Simulation summary

crystal, space group, system, method, work function Φ [eV]
LuNi, Pm-3m, "(211) surface, no spin", r²SCAN, 3.17
FeNiP, Pnma, (013) surface, r²SCAN, 4.63
La2Tm3Ru2, C2/c, (111) surface, r²SCAN, 2.70
Pt4Be (310) surface, I4/m, -, r²SCAN, 5.53
TaNb4S4 (110) surface, I4/m, -, GGA-PBEsol, 3.51
TiNbAl2 (201) surface, Cmmm, -, r²SCAN, 4.09
YZrRe2Os2, C2/m, (100) surface, r²SCAN, 3.43
tetragonal germanium monoarsenide (110) surface, -, -, r²SCAN, 4.47